Calculated properties

Compound; Space group; Case; Theory; Remark; Smallest-magnitude principal value of the ¹⁷O hyperfine tensor [MHz]; ¹⁷O A-tensor eigenvalue of intermediate magnitude [MHz]; ¹⁷O principal hyperfine coupling constant (largest in magnitude) [MHz]; Core-polarisation term of the isotropic ¹⁷O HFCC [MHz]
alpha-quartz GeO2; P3_121, no. 152; H_{i}–Al_{Ge} pair, charge +1, spin 1/2, about C1 symmetry, nucleus: O with 1 Al at 1.69 Å and 1 Ge at 1.73 Å, 2.8 Å from the atom with the most spin; hybrid DFT (HSE06); HSE06, which gave the structure, may spread the hole too far; 5.57; 5.77; -18.6; 6.73
monoclinic HfO2; P21/c; Ca on Hf's site next to F on O's site, charge 0, spin 1/2, on the O site with 3 Hf at a mean 2.08 Å, about C1 symmetry, nucleus: O with 1 O at 2.13 Å and 4 Hf at 2.21 to 2.34 Å, 2.13 Å from the atom with the most spin; hybrid DFT (HSE06); this charge is never the stable one; -11.4; -12.1; -186; 49.6
HfSiO4; I4_1/amd, no. 141; Co_{Hf}, charge -1, spin 2, about C2v symmetry, nucleus: O with 1 Si at 1.62 Å, 1 Hf at 2.10 Å and 1 Co at 2.12 Å, 2.12 Å from the atom with the most spin, mean of 2 alike; hybrid DFT (HSE06); -; -6.93; -7.52; -24.9; 4.36
α-Al2O3; -; Zn_{Al}–Ga_{Al} pair, charge +1, spin 1, about C1 symmetry, nucleus: O with 2 Al at 1.85 to 1.94 Å, 1 Zn at 1.92 Å and 1 Ga at 2.08 Å, 2.86 Å from the atom with the most spin; hybrid DFT (HSE06); HSE06, which gave the structure, may spread the hole too far; 4.57; 6.30; -44.2; 14.4
HfZrO4; Pc; N on O's site next to Y on Zr's site, polar orthorhombic phase, Hf and Zr in alternate (001) planes, charge +1, spin 1/2, on the O site with 2 Hf and 1 Zr at a mean 2.11 Å, about C1 symmetry, nucleus: O with 2 Zr at 2.04 to 2.12 Å and 1 Hf at 2.20 Å, 2.61 Å from the atom with the most spin; hybrid DFT (HSE06); -; -1.49; -1.72; -15.9; 3.68
rutile (TiO2); -; Ta_{Ti}, charge 0, spin 1/2, about C2v symmetry, nucleus: O with 3 Ti at 1.86 to 2.03 Å, 2.03 Å from the atom with the most spin, mean of 2 alike, the lower in isotropic coupling's size of 2 such; hybrid DFT (HSE06); the defect's images may have set the spin's place; 0.66; 7.81; 9.61; -1.21